First-principles data

## BaNiO3 (space group P63mc), +1.6% uniaxial strain along [1-100]
r2SCAN meta-GGA results
remark: doubtful
strain energy: 1.472 meV per atom
uniaxial stress (+ tensile, − compressive): 2.207 GPa